- hexafluorobutadiene adsorbed on bare Cu(111), coverage 1.14 per nm², intact: rev-vdW-DF2 shortest C-Cu bond length between adsorbate and surface 2.05 Å
- adsorbed CH3 on the aluminum-terminated (001) surface of θ-phase CuAl2 precovered by 21.9 copper atoms per square nanometer, 1.46 nm² cell: rev-vdW-DF2 (remark: the surface itself rearranges; the layer rearranges into a lower form than its reference; the layer has a lower arrangement that the search missed; the layer is metastable) minimum adsorbate–surface C–Cu distance 2.13 Å, largest C-H bond length inside the adsorbate 1.12 Å
- RuCp2 adsorbed on bare Cu2O(111), coverage 0.81 per nm², intact: r²SCAN+rVV10 shortest C-Cu bond length between adsorbate and surface 2.12 Å, largest change in C-C bond length on adsorption 0.044 Å, maximum change in Ru–C bond length upon adsorption 0.017 Å